NH2/NH-terminated β-Si3N4(0001) (6.0 NH2 nm⁻², 6.0 NH nm⁻²), band of the rock of NH2 bonded to Si (the lower in wavenumber of 2 such; one mode per cell) at the reacting site after the step N-MoF5* + NH3 → N-MoF4(NH2)* + HF (earlier: MoF6 binds at N-H and loses F as HF; one surface proton had also moved), 1.5 nm² cell by r2SCAN+rVV10 (remark: such values missed their lab check in r2SCAN+rVV10; the product may have lower forms) => harmonic wavenumber after deuteration (H → D) 676 cm-1
tungsten carbide (space group P-6m2), isolated [2-1-10] nanowire with a diameter of 1.86 nm, made, 76 atoms per repeat, as W38C38, 300 K, current along the wire by r²SCAN (remark: not checked against measurements; magnetic here, unlike the bulk, perhaps spuriously) => ballistic conductance G_b with E_F shifted by -0.2 eV 13.6 G₀, ballistic conductance G_b with E_F shifted by -0.1 eV 16.0 G₀, ballistic conductance G_b with E_F shifted by +0.1 eV 15.2 G₀, ballistic conductance G_b with E_F shifted by +0.2 eV 13.8 G₀
CH3CH2C* → CH3CHC* + H* on the Si/Ti-terminated C54-TiSi2(131) surface (lattice parameters a < b < c) by r2SCAN+rVV10//rev-vdW-DF2 (remark: the same calculation in rev-vdW-DF2 missed its lab check) => energy barrier for the surface reaction from the adsorbed initial state 0.69 eV
ferroelectric Pca2_1 Hf0.5Zr0.5O2(001) film sandwiched between Pd(110) electrodes under short-circuit conditions, 8 cation planes thick, ordered alloy, fcc Pd strained to fit the film, abrupt single-domain model, polarization counted from cubic fluorite, polarized from bottom to top, with one O moved from the film's outermost layer into the electrode at the bottom interface, one per 79 Å², neutral cell, planes counted from the interface that the polarization points away from by r2SCAN+rVV10 (remark: not checked against measurements; an electrode reconstructed; the defect may be spread over several sites) => DOS at the Fermi level in cation layer 1 0.030 per eV per cation, DOS at the Fermi level in cation layer 2 0.0019 per eV per cation, DOS at the Fermi level in cation layer 3 0.00011 per eV per cation, DOS at the Fermi level in cation layer 4 9.2e-06 per eV per cation, DOS at the Fermi level in cation layer 5 2.6e-05 per eV per cation, DOS at the Fermi level in cation layer 6 0.00038 per eV per cation